DFT results

Compound	System	Method	Remark	Result
amorphous In-Ga-Zn oxide (In:Ga:Zn = 4:2:3)	O atom (bonded to 3 In and 1 Ga; 2.73 Å from the defect) at an O vacancy holding one H (charge +1; as H on metal; the missing O was bonded to 2 In and 1 Ga; nearest metals Ga at 1.7 Å, In at 2.2 Å, In at 2.3 Å, Zn at 2.7 Å and Zn at 3.5 Å)	DFT-r2SCAN	such values missed their lab check; a learned potential made the glass	nuclear quadrupole coupling constant C_Q of ¹⁷O -2.25 MHz; electric field gradient asymmetry parameter 0.70
amorphous phase of InGaZnO4 (3 K/ps quench)	O atom (bonded to 1 In and 2 Zn; 3.77 Å from the defect) at an O vacancy (charge 0; the missing O was bonded to 1 In and 2 Ga; nearest metals Ga at 1.5 Å, Ga at 1.7 Å, In at 2.4 Å, In at 3.2 Å and Ga at 3.6 Å)	HSE06 on r2SCAN geometries	such values missed their lab check; a learned potential made the glass	nuclear quadrupole coupling constant C_Q of ¹⁷O 1.35 MHz
amorphous InZnO_x (In/Zn = 1/3)	O atom (bonded to 1 In and 3 Zn; 3.98 Å from the defect) at interstitial H (charge -1; as a hydroxyl; nearest metals Zn at 2.6 Å, In at 2.7 Å, In at 2.8 Å, Zn at 2.9 Å and Zn at 2.9 Å)	LAK on r2SCAN geometries	such values missed their lab check; a learned potential made the glass; it may ionize in a larger cell; metals trap two of the electrons, and in HSE06 such forms are almost never as stable as charge +1	nuclear quadrupole coupling constant C_Q of ¹⁷O -1.75 MHz
amorphous 1:2:1 indium-gallium-zinc oxide	O atom (bonded to 3 In and 1 Ga at 1.98 to 2.23 Å), no defects, quench #4	r2SCAN with semicore states	such values missed their lab check; a learned potential made the glass	nuclear quadrupole coupling constant C_Q of ¹⁷O 1.69 MHz
amorphous GaZnO_x (Ga/Zn = 1/1)	O atom (bonded to 3 Ga; 2.82 Å from the defect) at interstitial H (charge -1; as H on metal; nearest metals Zn at 1.6 Å, Ga at 2.2 Å, Ga at 2.4 Å, Ga at 2.9 Å and Ga at 3.0 Å)	HSE06 on r2SCAN geometries	such values missed their lab check; a learned potential made the glass; usually not the lowest form at this charge	nuclear quadrupole coupling constant C_Q of ¹⁷O 6.49 MHz
amorphous GaZnO_x (Ga/Zn = 1/2)	O atom (bonded to 1 Ga and 2 Zn at 1.81 to 1.94 Å) (the higher in coupling of 2 such), no defects, quench #1	r2SCAN with semicore states	such values missed their lab check; a learned potential made the glass	nuclear quadrupole coupling constant C_Q of ¹⁷O 4.88 MHz
amorphous 2:2:1 indium-gallium-zinc oxide	O atom (bonded to 1 In and 2 Ga; 3.10 Å from the defect) at interstitial H (charge -1; as H on metal; nearest metals In at 1.9 Å, In at 2.0 Å, Zn at 2.5 Å, Ga at 2.7 Å and Zn at 3.1 Å)	LAK on r2SCAN geometries	such values missed their lab check; a learned potential made the glass; usually not the lowest form at this charge; includes a lasting rearrangement of the glass; the sign means little, as η is near 1	nuclear quadrupole coupling constant C_Q of ¹⁷O -3.91 MHz
amorphous 2:1:1 indium-gallium-zinc oxide	O atom (bonded to 2 In, 1 Ga and 1 Zn; 2.55 Å from the defect) at an O vacancy holding two H (charge +2; as one H on metal and a hydroxyl; the missing O was bonded to 2 Ga and 1 Zn; nearest metals Ga at 1.8 Å, Ga at 1.9 Å, Zn at 2.1 Å, Ga at 2.5 Å and Ga at 3.7 Å)	HSE06 on r2SCAN geometries	such values missed their lab check; a learned potential made the glass	nuclear quadrupole coupling constant C_Q of ¹⁷O 4.32 MHz
amorphous In-Ga-Zn oxide (In:Ga:Zn = 3:1:1)	O atom (bonded to 2 In and 1 Zn; 3.28 Å from the defect) at interstitial H (charge +1; as a hydroxyl; nearest metals Ga at 2.6 Å, In at 2.6 Å, In at 2.6 Å, In at 3.0 Å and Zn at 3.2 Å)	LAK on r2SCAN geometries	such values missed their lab check; a learned potential made the glass	nuclear quadrupole coupling constant C_Q of ¹⁷O 4.06 MHz
amorphous GaZnO_x (Ga/Zn = 2/1)	O atom (bonded to 3 Ga; 2.55 Å from the defect) at an O vacancy holding two H (charge 0; as two H on metals; the missing O was bonded to 3 Ga; nearest metals Ga at 1.6 Å, Ga at 2.2 Å, Ga at 3.1 Å, Zn at 3.2 Å and Ga at 3.3 Å)	HSE06 on r2SCAN geometries	such values missed their lab check; a learned potential made the glass	nuclear quadrupole coupling constant C_Q of ¹⁷O 5.19 MHz
amorphous InZnO_x (In/Zn = 1/1)	O atom (bonded to 4 In; 3.28 Å from the defect) at interstitial H (charge -1; as a hydroxyl; nearest metals In at 2.7 Å, In at 2.7 Å, In at 2.9 Å, In at 3.1 Å and Zn at 3.1 Å)	HSE06 on r2SCAN geometries	such values missed their lab check; a learned potential made the glass; it may ionize in a larger cell; metals trap two of the electrons, and in HSE06 such forms are almost never as stable as charge +1; includes a lasting rearrangement of the glass	nuclear quadrupole coupling constant C_Q of ¹⁷O -1.10 MHz
amorphous InGaO_x (In/Ga = 1/1)	O atom (bonded to 1 In and 2 Ga; 2.70 Å from the defect) at interstitial H (charge -1; as H on metal; nearest metals Ga at 1.8 Å, In at 2.0 Å, In at 2.7 Å, In at 3.1 Å and In at 3.4 Å)	LAK on r2SCAN geometries	such values missed their lab check; a learned potential made the glass; usually not the lowest form at this charge; includes a lasting rearrangement of the glass	nuclear quadrupole coupling constant C_Q of ¹⁷O 4.99 MHz
amorphous 5:1:3 indium-gallium-zinc oxide	O atom (bonded to 4 In at 2.09 to 2.26 Å), no defects, quench #1	r2SCAN with semicore states	such values missed their lab check; a learned potential made the glass	nuclear quadrupole coupling constant C_Q of ¹⁷O -2.16 MHz
amorphous 3:2:1 indium-gallium-zinc oxide	O atom (bonded to 2 In and 1 Ga; 3.06 Å from the defect) at an O vacancy holding one H (charge -1; as H on metal; the missing O was bonded to 2 In and 2 Ga; nearest metals Ga at 2.0 Å, In at 2.1 Å, In at 2.2 Å, Ga at 2.2 Å and In at 3.5 Å)	HSE06 on r2SCAN geometries	such values missed their lab check; a learned potential made the glass; metals trap two of the electrons, and in HSE06 such forms are almost never as stable as charge +1	nuclear quadrupole coupling constant C_Q of ¹⁷O 5.84 MHz
amorphous In-Zn oxide (In:Zn = 1:2)	O atom (bonded to 1 In and 3 Zn; 2.33 Å from the defect) at interstitial H (charge -1; as a hydroxyl; nearest metals Zn at 2.5 Å, Zn at 2.5 Å, Zn at 2.7 Å, In at 2.9 Å and Zn at 3.1 Å)	HSE06 on r2SCAN geometries	such values missed their lab check; a learned potential made the glass; it may ionize in a larger cell; metals trap two of the electrons, and in HSE06 such forms are almost never as stable as charge +1; includes a lasting rearrangement of the glass	nuclear quadrupole coupling constant C_Q of ¹⁷O -2.32 MHz
amorphous In2O3	O atom (bonded to 3 In; 3.54 Å from the defect) at an O vacancy (charge 0; the missing O was bonded to 4 In; nearest metals In at 1.6 Å, In at 1.8 Å, In at 2.2 Å, In at 2.5 Å and In at 3.6 Å)	HSE06 on r2SCAN geometries	such values missed their lab check; a learned potential made the glass	nuclear quadrupole coupling constant C_Q of ¹⁷O 4.68 MHz